GaAl5N4As2 (space group P3m1), Si substituting for N (site 1 of 4), 1 in 16 by PBE => DOS near EF (about ±0.4 eV) 0.107 states/eV per atom
zinc-blende gallium bismuthide (space group F-43m), neutral oxygen at an interstitial site, 32-atom simulation cell by PBEsol (remark: doubtful) => DOS near EF (about ±0.4 eV) 0.219 states/eV per atom
LiFeSSe (space group P3m1) by PBEsol => DOS near EF (about ±0.4 eV) 0.652 states/eV per atom
MoNbS8W2 (space group Pmm2), neutral niobium on the tungsten site (site 1 of 2), 24-atom simulation cell by PBE+D3(BJ) => DOS near EF (about ±0.4 eV) 0.284 states/eV per atom
NbWAl6 (space group Cmmm) by PBEsol (remark: doubtful) => DOS near EF (about ±0.4 eV) 0.346 states/eV per atom
ordered InTe0.5Se0.5 (space group P4/mmm) by r²SCAN => DOS near EF (about ±0.4 eV) 0.378 states/eV per atom, mixing energy relative to InTe and InSe in the Fm-3m structure 25.11 meV/atom
ordered Hf0.5Zr0.5CuSi2 (space group P4mm) by WC => DOS near EF (about ±0.4 eV) 0.339 states/eV per atom
(11-20) NiAs-type chromium monotelluride surface, 6.1 Å thin film by r²SCAN => DOS near EF (about ±0.4 eV) 0.355 states/eV per atom, DOS spin polarization near EF 82.07 %, largest local magnetic moment (spin contribution) 3.724 Bohr magnetons
Pd7Se2 (space group P2_1/c) by LDA => DOS near EF (about ±0.4 eV) 0.572 states/eV per atom
VF3 (space group R-3c), Hf substituting for V, 25% Hf by PBEsol (remark: doubtful) => DOS near EF (about ±0.4 eV) 0.448 states/eV per atom, DOS spin polarization near EF 100 %
CHf2N2Ti (space group P3m1), sulfur dopant on a carbon site, 1/4 substitution by PBEsol => DOS near EF (about ±0.4 eV) 0.301 states/eV per atom
CoNiPt6Si8 (space group Cm) by AM05 => DOS near EF (about ±0.4 eV) 0.263 states/eV per atom, mixing energy relative to NiPt3Si4 and CoPt3Si4 in the Pm structure -1.771 meV/atom